Computed values

Formula, Symmetry, Case, Functional, Remark, Result
N2O* → NO* + N* on Mo(110) precovered with 4.5 N(CH3)2/nm², -, cell cross-section 1.12 nm^2, rev-vdW-DF2, "this method missed its lab check on clean surfaces' barriers; the layer rearranges into a higher form than its reference, and a lower one may exist; no saddle, as the path falls straight to the products", E_max(proposed path) − E(separately adsorbed products) 2.56 eV
amorphous ternary oxide containing indium and gallium in a mole ratio of 1 to 2, -, "Ga atom (bonded to 5 O; 2.31 Å from the defect) at interstitial H (charge +1; as a hydroxyl; nearest metals Ga at 2.3 Å, In at 2.4 Å, In at 2.6 Å, Ga at 2.7 Å and In at 2.9 Å)", HSE06 on r²SCAN geometries, such values missed their lab check; a learned potential made the glass, ⁷¹Ga quadrupole coupling C_Q (eQV_zz/h) -15.6 MHz
"SnS-type monolayer of Si2SeTe (Si and Se above, Si and Te below)", -, uniform polarization reversal at fixed lattice, r2SCAN meta-GGA, "not checked against measurements; the gap closes away from the polar form, so it's sensitive to the k-mesh", ferroelectric switching barrier 611.54 meV per 4-atom cell
amorphous InGaZnO4 with 6.9 OH per nm², -, "loss peak (mostly the antisymmetric C-H stretch of CH3 bonded to C) in the infrared difference spectrum (after less before, reacting groups only, field normal to the surface, 20 cm-1 line width) of the step O-SiH2(NEt2)* + H2O → O-SiH2(OH)* + HNEt2 (earlier: SiH2(NEt2)2 binds at O-H and loses NEt2 as HNEt2), 1.2 nm² cell", r²SCAN+rVV10, "such values missed their lab check in r2SCAN+rVV10; one small patch, and a learned potential made the glass; the product may have lower forms", harmonic wavenumber 3094 cm^-1
interstitial B at the Σ5 (210)[001] symmetric tilt grain boundary in CsCl-type NiAl, -, "1 B atom per 0.37 nm² of GB, loaded normal to the GB at 0 K, lateral dimensions fixed, 88-site bicrystal, minimum width 5.7 Å, GB spacing 14 Å, strain relative to the clean bicrystal length, tension positive", r2SCAN meta-GGA, -, normal traction at 13.5% strain 14.5 GPa
boron nitride, #194, "layered hexagonal, tensile strain along [2-1-10], remaining stress components relaxed to zero", r²SCAN+rVV10, past the first instability in r2SCAN+rVV10, length of the most stretched B–N bond at 40% tensile strain 1.880 Å
zincblende cadmium telluride, -, "rhenium atom occupying a cadmium lattice site (ReCd), M_tot = 4 μ_B at q = +1, M_tot = 5 μ_B at q = 0, metastable state at q = +1", DD-r²SCAN, such values missed their lab check, "PL FWHM (0 K, electron capture, initial charge +1) 0.13 eV; full width at half maximum of the emission band at 0 K for hole capture at charge 0 0.10 eV"
3C-silicon carbide, -, "tin atom occupying a carbon lattice site (SnC), charge state +3, 3 unpaired electrons, free-carrier scattering neglected, defect concentration 1 × 10²⁰ cm⁻³", HSE06 (partly with r²SCAN force constants) + T-matrix and Boltzmann transport, "the same calculation in r2SCAN missed its lab check on dopants that give free carriers; leaves out scattering by the defect's spin or reorientation; from a small supercell, whose images affect the defect strongly", mean inverse phonon lifetime at 2 THz from the defect mass difference alone 1.2 ns⁻¹; mean inverse phonon lifetime at 3 THz from the defect mass difference alone 10 ns⁻¹; mean inverse phonon lifetime at 4 THz from the defect mass difference alone 79 ns⁻¹; mean inverse phonon lifetime at 6 THz from the defect mass difference alone 300 ns⁻¹; mean inverse phonon lifetime at 8 THz from the defect mass difference alone 83 ns⁻¹; mean inverse phonon lifetime at 12 THz from the defect mass difference alone 72 ns⁻¹
Co diffusion along the Σ11 (113)[1-10] symmetric tilt grain boundary in fcc Ir, -, -, RPBE, the same calculation in r2SCAN missed its lab check, "Q = E_f + E_m along [1-10] (E_f = 0 if no defect must form) 2.58 eV; Q = E_f + E_m along [33-2] (E_f = 0 if no defect must form) 3.59 eV; activation energy in the easiest direction minus the bulk value -1.23 eV; Q_gb − Q_v + E_seg (minimum over directions, E_seg < 0 for segregation) -1.33 eV"
"Si–Si bond-breaking reaction of NH4⁺/F⁻ with SiH(SiH3)(OH)-SiH3, a cluster model for silicon, in water", -, "3 additional explicit water molecules, 1 M preassociated etchant, associative pathway", DLPNO-CCSD(T)/CBS//B3LYP-D4 plus ωB97M-V/SMD solvation, this method missed its lab check, "G_rel of the product complex (25 °C, reference: infinitely separated reactants) -71.0 kJ/mol"
unpassivated Si(111)-2×2 with adatoms and rest atoms, -, "etch step SF6(g) → 2 F (each on 1 Si) + SF4 (near the surface, with no covalent bond to it), with the surface's Si-Si parted (SF6 breaking its S-F bond), 1.54 nm^2 surface supercell", RPBE//r²SCAN+rVV10, not checked against measurements, "adsorption energy E_ads prior to reaction, with negative values for exothermic adsorption 0.13 eV; product energy with respect to the separated reactants -4.10 eV"
"slab model of the monoclinic Hf0.5Zr0.5O2 (-111) surface (P21/c, free-standing, 6 cation layers)", -, "Hf and Zr in alternate planes, bare, doped with 1 Y for Hf and 1 interstitial H per 44 Å² cell, dopants in the middle layers", r²SCAN+rVV10, not checked against measurements; the k-mesh can miss a band edge, higher of the two faces' vacuum levels minus the valence band edge energy 6.87 eV; IP (surface with the lower vacuum level) 6.71 eV; electron affinity (EA) at the higher-vacuum-level face 2.90 eV; EA (lower-vacuum-level face) 2.74 eV; computed energy band gap (counting any surface states) 3.97 eV
adsorbed SiH2Cl2 on the mixed Ni/Si-terminated (111) surface of NiSi with an ethylcyclopentadienyl (EtCp) precoverage of 1.9 per nm², -, cell cross-section 1.54 nm^2, optB88-vdW//rev-vdW-DF2, the same calculation in rev-vdW-DF2 missed its lab check on clean surfaces; an adsorbed state may be short-lived, adsorption energy (negative values indicate binding) -0.62 eV
OsAl, Pm-3m, "Au migration by the vacancy mechanism, on Os's site, paired with a vacancy of Os, rich limits set by the pure elements or spontaneous vacancies, ignoring other compounds", RPBE on r²SCAN geometries, the same calculation in r2SCAN missed its lab check; an upper bound; diffusion in real samples may be far faster, activation energy for diffusion including vacancy formation in the osmium-rich limit 3.96 eV; activation energy for diffusion including vacancy formation in the aluminum-rich limit 3.23 eV
"fluorinated monoclinic HfO2(-111), with 18.3 F per nm², then modified (O replaced by 2 F: 2.3 per nm²)", -, "recoil ejection of HfF2 from the surface, COM kick to HfF2 along the outward normal, 5 Hf-F bonds to slab, group's Hf at depth 1.52 Å from topmost atom, A_cell = 1.31 nm², T = 0 K", r²SCAN+rVV10 on r²SCAN geometries, not checked against measurements, energy cost of removing a neutral HfF2 group with both fragment and surface held rigid 15.85 eV
"SiO2(101) (α-cristobalite, 4.9 F/nm²)", -, "etch step (*O)3SiF + H(g) → (*O)2SiF• + *OH (H• breaking the Si-O back bond, from the O side), supercell cross-section 1.63 nm²", r²SCAN+rVV10, -, equilibrium length of the product's new O-H bond 0.96 Å